crystal; symmetry; functional; result
AlSr₂O₄; #139; r²SCAN; "average Sr Bader charge 1.58 e; average Al Bader charge 2.59 e; average O Bader charge -1.44 e"
C₂₀H₁₅NO₃; #2; r2SCAN+rVV10 shifted to the HSE06 gap; "n (λ = 589 nm, E nearly ⊥ bc) 1.73; 589 nm refractive index for polarization 25° off the c-axis 2.11; refractive index at 589 nm in a direction 41° from the b axis 2.27"
AlAgSc₂; #225; r²SCAN; "average atomic basin volume of scandium from Bader analysis 12.4 Å³; average atomic basin volume of silver from Bader analysis 27.1 Å³; average atomic basin volume of aluminum from Bader analysis 27.9 Å³"
CoTiLa; #129; r²SCAN; "minimum Ti–Co interatomic distance 2.47 Å; minimum La–Co interatomic distance 2.66 Å"
ZrFeLi₄O₆; #5; r2SCAN+U; "effective mass of electrons along the crystallographic b axis 3.1 m0; conduction-band effective mass at 7° from the normal to the (001) plane 3.7 m0; conduction-band effective mass at 7° from the a axis 9.6 m0"
C16H14N4O6; C2/c; r2SCAN+rVV10; enthalpy of formation -0.31 eV atom⁻¹
Al₂CuAgO₄; #187; r²SCAN; "electric field gradient Vzz at Al 1.04 ×10²¹ V/m²; Al quadrupolar asymmetry parameter ηQ 0.00; unsigned quadrupole coupling constant (QCC) of Al 3.70 MHz; highest nuclear quadrupole resonance frequency of aluminum 1.11 MHz"
GdKSiS₄; #4; r2SCAN+rVV10; "energy above the convex hull 0.0 meV/atom; cohesive energy 4.84 eV atom⁻¹; calculated density 3.43 g/cm3"
Fe₅O₃F₇; #1; r2SCAN+U; mean atomic volume 11.5 Å3/atom
Be₂PtCo; #225; r²SCAN; "reflectivity (450 nm) 54 %; reflectivity (550 nm) 60 %; reflectivity (633 nm) 59 %; reflectivity (650 nm) 58 %"
Sr2Ag3GaSn4; P-4m2; r²SCAN; enthalpy of formation -0.38 eV atom⁻¹
Ni₂CoLa₈; #12; r²SCAN; elastic tensor component C46 -1.7 GPa